Simulation summary

Task: estimate the PBEsol result for AgGaSiSe4 [I-4] (remark: without LO-TO splitting).
Answer: highest optical phonon frequency at Γ 414 cm-1

Task: estimate the r2SCAN result for Si5CGe4 [I-4m2] (shear strain of +1.2% between the [110] and [001] directions) (remark: without LO-TO splitting).
Answer: highest optical phonon frequency at Γ 557 cm-1

Q: What does PBEsol give for Rb2HfIBr5 [I4mm] (remark: without LO-TO splitting)?
A: The highest optical phonon frequency at Γ is 198 cm-1.

Task: estimate the optB88-vdW result for HfZrTiTe6 [P312] (remark: without LO-TO splitting).
Answer: highest optical phonon frequency at Γ 214 cm-1

Q: What does PBEsol give for Mg2V2O7 [C2/m] (-1.5% biaxial strain in the (100) plane) (remark: without LO-TO splitting)?
A: The highest optical phonon frequency at Γ is 925 cm-1.

Task: estimate the PBEsol result for ScYO3 [R-3] (remark: without LO-TO splitting).
Answer: highest optical phonon frequency at Γ 610 cm-1

Task: estimate the MACE-MPA-0 (machine-learned potential) result for LaPtGe3 [I4mm] (uniaxially strained by +3% along [001]) (remark: without LO-TO splitting).
Answer: highest optical phonon frequency at Γ 206 cm-1

Q: What does PBEsol give for WCuPtNi [I-4m2] (remark: without LO-TO splitting)?
A: The highest optical phonon frequency at Γ is 232 cm-1.

Task: estimate the r2SCAN result for Fe2B [C2/m] (remark: without LO-TO splitting).
Answer: highest optical phonon frequency at Γ 732 cm-1

Task: estimate the PET-MAD-S 1.6 (machine-learned potential) result for Sc2GaP [R-3m] (remark: without LO-TO splitting).
Answer: highest optical phonon frequency at Γ 330 cm-1

Q: What does PBEsol give for In6WO12 [R-3] (+3% biaxial strain in the (0001) plane) (remark: without LO-TO splitting)?
A: The highest optical phonon frequency at Γ is 796 cm-1.

Q: What does PET-MAD-S 1.6 (machine-learned potential) give for Cu6SnMoSe4S4 [Imm2] (remark: without LO-TO splitting)?
A: The highest optical phonon frequency at Γ is 411 cm-1.

Q: What does r2SCAN give for CrCoPd2 [P4/mmm] (remark: without LO-TO splitting)?
A: The highest optical phonon frequency at Γ is 245 cm-1.

Task: estimate the PET-MAD-S 1.6 (machine-learned potential) result for ZnCuTeF [P4/nmm] (remark: without LO-TO splitting).
Answer: highest optical phonon frequency at Γ 305 cm-1

Q: What does rVV10 give for VSSe [P3m1] (remark: without LO-TO splitting)?
A: The highest optical phonon frequency at Γ is 387 cm-1.

Q: What does r2SCAN give for Rb2P2SO5 [Imm2] (remark: without LO-TO splitting)?
A: The highest optical phonon frequency at Γ is 1253 cm-1.

Q: What does PBEsol give for BaRh2Zn [R-3m] (remark: without LO-TO splitting)?
A: The highest optical phonon frequency at Γ is 232 cm-1.

Task: estimate the PBEsol result for LuScAu2O6 [P2/m] (remark: without LO-TO splitting).
Answer: highest optical phonon frequency at Γ 762 cm-1

Q: What does HSE06 give for Y3As2Bi [P-3m1] ((0001) plane strained biaxially by +1.6%, remaining dimensions unchanged) (remark: without LO-TO splitting)?
A: The highest optical phonon frequency at Γ is 201 cm-1.

Q: What does PBEsol give for ZrBiSe [Immm] (remark: without LO-TO splitting)?
A: The highest optical phonon frequency at Γ is 222 cm-1.

Task: estimate the r2SCAN result for CdSiF6 [R-3] ((10-10) plane strained biaxially by +2%, remaining dimensions unchanged) (remark: without LO-TO splitting).
Answer: highest optical phonon frequency at Γ 706 cm-1

Q: What does MACE-MPA-0 (machine-learned potential) give for ordered Cs0.5K0.5LiSnS2 [Cm] (remark: without LO-TO splitting)?
A: The highest optical phonon frequency at Γ is 406 cm-1.

Task: estimate the MACE-MPA-0+D3(BJ) (machine-learned potential) result for CsLiSeO4 [F-43m] (remark: without LO-TO splitting).
Answer: highest optical phonon frequency at Γ 854 cm-1

Q: What does r2SCAN give for La2AgIn3 [P3m1] (remark: without LO-TO splitting)?
A: The highest optical phonon frequency at Γ is 153 cm-1.